Simulation summary

Q: What does PBEsol+SOC give for Fe4EuCaSi4 [Cmmm] (-2% (010) biaxial strain)?
A: The net magnetic moment μ is 0.96 μ_B/atom.

Q: What does LDA give for GaCoSc2Ge [C2/m] (remark: doubtful: it includes the strain energy of another functional's geometry)?
A: The formation energy per atom is -0.74 eV per atom.

Q: What does PBEsol give for Cs2ZnSi [Cmcm] (-1% biaxial strain in the (001) plane)?
A: The computed minimum direct band gap is 0.525 eV.

Q: What does LDA give for TeSe2 [Pa-3]?
A: The density of states within about 0.4 eV of the Fermi energy is 0.436 states/eV per atom.

Task: estimate the HSE06+D3 result for α-bismuth selenide (-1.5% strain applied along the [1-100] axis).
Answer: average transverse strain 0.476 %

Task: estimate the PBEsol result for AlPtCuRu [F-43m] (remark: doubtful).
Answer: net magnetic moment μ 0.17 μ_B/atom

Task: estimate the r2SCAN result for CrN (chromium nitride) [I4/mmm] (-2% (110) biaxial strain).
Answer: strain perpendicular to the (110) plane 0.588 %

Task: estimate the LDA result for Ga4V8BC3 [R3m].
Answer: density of states within about 0.4 eV of the Fermi energy 0.532 states/eV per atom

Task: estimate the HSE06 result for Mo2MnS2Se4 [P3m1] (remark: not the ground state).
Answer: density of states within about 0.2 eV of the Fermi energy 0.074 states/eV per atom, spin polarization near the Fermi level 99.56 % and highest spin magnetic moment among all atomic sites 3.598 μB

Q: What does TASK give for CoHfLiGe [F-43m] (in the unit cell of LiHfIrGe)?
A: The net magnetic moment μ is 0.00 μ_B/atom.

Task: estimate the PBEsol result for NbZrSiGe [Pmmm].
Answer: formation energy per atom -0.47 eV per atom

Q: What does HSE06+D3 give for C2H6Cl2SO [P2_1]?
A: The ⟨d_NN⟩ (O site, 3-fold coordination) is 2.125 angstrom.

Task: estimate the HSE06 result for TcPdO4 [P21/c] (remark: doubtful: a missing or small moment may come from starting with too little spin, or none).
Answer: computed bandgap 0.00 eV

When Ta2Al (P42/mnm) is measured, the formation enthalpy is -34.2 kJ/mol (298 K, Knudsen effusion mass spectrometry).
Q: What does rSCAN give for Ta2Al [I4/mmm] (remark: doubtful: it includes the strain energy of another functional's geometry)?
A: The formation energy per atom is -0.15 eV per atom.

Q: What does MACE-MPA-0 (machine-learned potential) give for Mo2CrVC2N2 [P-3m1]?
A: The lowest zone-center optical phonon frequency (negative if imaginary) is 62.74 1/cm.

Task: estimate the HSE06+BSE result for hexagonal delafossite CuScO2 (+1.5% shear deformation between [11-20] and [1-100]).
Answer: index of refraction at 589 nm (excitons included) 2.504